Calculated properties

We ran PET-OMAD-S (machine-learned potential) on Ga4PAsSb2 in R3m and found that its V/N is 24.8 Å³ per atom.